Crystal & Space group & Functional & Result \\
\hline
Al$_{2}$CuPdIr$_{2}$Ti$_{2}$ & P$\bar{4}$m2 & DFT (r2SCAN) & electric field gradient V$_{zz}$ at Al 0.37 ×10²¹ V/m²; EFG asymmetry parameter η at the Al site 0.68; magnitude of the Al quadrupole coupling constant 1.32 MHz; highest-frequency Al NQR line 0.370 MHz \\
Y6Mg23Rh & Fm-3m & DFT (r2SCAN) & electric field gradient V$_{zz}$ at Y -0.59 ×10²¹ V/m²; EFG asymmetry parameter η at the Y site 0.00; electric field gradient V$_{zz}$ at Rh 0.00 ×10²¹ V/m² \\
Ga$_{2}$Ni$_{2}$CaB & P4/mmm & DFT (r2SCAN) & electric field gradient V$_{zz}$ at Ca -1.37 ×10²¹ V/m²; EFG asymmetry parameter η at the Ca site 0.00; magnitude of the Ca quadrupole coupling constant 1.35 MHz; highest-frequency Ca NQR line 0.289 MHz; electric field gradient V$_{zz}$ at Ni -0.96 ×10²¹ V/m²; EFG asymmetry parameter η at the Ni site 0.62 \\
Nb$_{2}$S$_{2}$IBr & Imm2 & r2SCAN+rVV10 & electric field gradient V$_{zz}$ at I -17.0 ×10²¹ V/m²; EFG asymmetry parameter η at the I site 0.15; magnitude of the I quadrupole coupling constant 283 MHz; highest-frequency I NQR line 84.6 MHz; electric field gradient V$_{zz}$ at Br -12.8 ×10²¹ V/m²; EFG asymmetry parameter η at the Br site 0.06 \\